First-principles data

| compound | system | method | remark | rms width of the whole ESR spectrum from In, Ga and H hyperfine coupling [mT] | RMS field spread σB of the whole In, Ga and H EPR hyperfine pattern about its center of gravity (largest single-nucleus contribution excluded) [mT] | fractional spin participation ratio in a supercell of approximately 170 atoms |
|---|---|---|---|---|---|---|
| InGaZnO4 (amorphous) | O vacancy (charge +1; the missing O was bonded to 1 Ga and 3 Zn; nearest metals Ga at 1.6 Å, Zn at 2.0 Å, Zn at 2.7 Å, Zn at 2.8 Å and Ga at 3.6 Å) | LAK on r2SCAN geometries | not checked against measurements; a learned potential made the glass; this form is never the stable one in HSE06 | 82.3 | 2.9 | 0.036 |